Calculated properties

Task: estimate the DFT-HSE06 result for the (100) surface of Nb2Rh5Pt5 [C2/m] (10.4 Å film).
Answer: calculated electronic band gap 0.00 eV

Q: What does DFT-r2SCAN give for Ti_Mo× in Au1 Mo1 Ti2 [P4/mmm] (32-atom supercell, referenced to the pure elements)?
A: The energy of formation is 0.45 eV.

Task: estimate the DFT-PBEsol result for Cd_Mo in Ir1 Mo3 [Pm3̄n] (on 1 of 24 sublattice sites).
Answer: density of states N(E) averaged over approximately EF ± 0.4 eV 0.985 states/eV per atom

Q: What does HSE12 give for Pt2S2SeTe [Cm] (remark: doubtful: the average over energy may be far from the value at the Fermi level itself, and can even change the other way)?
A: The density of states N(E) averaged over approximately EF ± 0.4 eV is 0.053 states/eV per atom.

Task: estimate the DFT-HSE06 result for Mn substituting for Cu (site 1 of 2) in AgCu6In [P-6m2] (1 in 18) (remark: doubtful: it includes the strain energy of another functional's geometry).
Answer: substitution energy 0.09 eV

Q: What does DFT-r2SCAN give for V_Ga× in Ga3 La1 [P6₃/mmc] (calculated in a cell of 24 atoms)?
A: The density of states N(E) averaged over approximately EF ± 0.4 eV is 0.379 states/eV per atom.

Q: What does PET-OMat-S (machine-learned potential) give for Cu_Hg (next to 1 Cl and 1 P) in Cl2 Hg2 P1 [C2/m] (on 1 of 12 sublattice sites)?
A: The substitution energy is 0.46 eV.

Task: estimate the DFT-r2SCAN result for Ru_Fe (site 1 of 4) in Fe4 Mn3 [R3m] (dopant: Ru, 6.25%) (remark: not the ground state).
Answer: cell parameter a 2.667 Å, lattice constant c 45.96 Å, avg. dopant–NN distance (12 neighbors) 2.657 Å and volume change per atom 5.435 %